Calculated properties

Q: What does r2SCAN give for Be4HgSe4Te [#44] (remark: without LO-TO splitting)?
A: The maximum zone-center phonon frequency (no LO-TO splitting) is 561 cm^-1.

Task: estimate the PBEsol+DMFT result for ZnRuNb2 [#123].
Answer: largest long-lived d-shell local moment in the paramagnetic state 0.107 Bohr magnetons, largest instantaneous d-shell magnetic moment 1.758 Bohr magnetons and ratio of the quasiparticle effective mass to the band mass 1.138

Q: What does r2SCAN give for GaInMo2O6 [#6]?
A: The average distance between Ga and its 5 nearest neighbours is 1.943 angstrom and the average distance between In and its 5 nearest neighbours is 2.522 angstrom.

Q: What does PBEsol on HSE06 bands + SOC give for ordered Ge0.75Si0.25 [#115] (pressure: 4 GPa) (remark: doubtful)?
A: The μn (directional avg., T = 300 K) is 503.2 cm2/V·s, the electron mobility perpendicular to the c axis at room temperature is 430.1 cm2/V·s, the μe along c at room temperature is 649.3 cm2/V·s, the isotropically averaged hole mobility (T = 300 K) is 1837 cm2/V·s, the 300 K ab-plane hole mobility μh is 1830 cm2/V·s and the hole drift mobility μp (∥ c, T = 300 K) is 1852 cm2/V·s.
Measurements on Ge0.75Si0.25 (alloy, Fd-3m) find an electron mobility of 370 cm²/(V s) (2.9e+16 carriers per cm³).

Q: What does rev-vdW-DF2 give for Pb2Sn3S2Se3 [#44] (remark: doubtful: it includes the strain energy of another functional's geometry)?
A: The ΔEf is -0.5 eV/atom.

Q: What does PBEsol give for AgAu6 [#123]?
A: The V/N is 18 Å^3/atom.

Task: estimate the PBEsol result for Ge2N2O [Imm2] (+1.6% biaxial strain in the (001) plane, other dimensions held).
Answer: calculated smallest direct gap 2.695 eV

Task: estimate the optB88-vdW result for Pb4SSe2Te [#160] (remark: doubtful: it includes the strain energy of another functional's geometry).
Answer: ΔEf -0.6 eV/atom

Task: estimate the HSEsol result for NaBC [#194].
Answer: calculated bandgap 1.8 eV

Q: What does WC give for TaS [I41md]?
A: The DOS near EF (about ±0.2 eV) is 0.494 states/eV per atom and the ⟨vF⟩ is 5.126 10⁵ m/s.

Q: What does r2SCAN give for Sr4HfGe3O12 [P-1] (remark: without LO-TO splitting)?
A: The maximum zone-center phonon frequency (no LO-TO splitting) is 864 cm^-1.

Q: What does r2SCAN give for Au4Cr [I4/m] (remark: not the ground state)?
A: The mass density is 16.29 g/cm3, the avg. NN distance rNN is 2.866 angstrom, the a-axis lattice constant is 6.488 angstrom, the c-axis length is 4.067 angstrom and the average of the 14 shortest interatomic distances from the Au site is 3.063 angstrom.